DFT results

crystal, case, theory, remark, result
Si-terminated Mo₃Si(110) with one Mo atom 2.4 Å below the surface replaced by Pt, -, rev-vdW-DF2, this method missed its lab check on pure metals, "Pt_Mo defect formation energy with chemical potentials from solid Pt and solid Mo 0.66 eV; E_seg (vs. equivalent site 4.1 Å deep, negative when this site is preferred) -0.43 eV"
glassy InGaZnO₄, "O atom (bonded to 2 Ga and 1 Zn at 1.81 to 1.94 Å), quenched, defect-free, sample ID 7", LAK on r2SCAN geometries, such values missed their lab check; a learned potential made the glass, ¹⁷O quadrupole coupling constant (C_Q) 4.33 MHz